Compound, Case, Theory, Electron affinity [eV]
Cs₃K₂AuAs₂, "thin film exposing the (112̄0) face, about 9 Å thick (on the ordered crystal's own axes)", HSE06 hybrid DFT, 1.88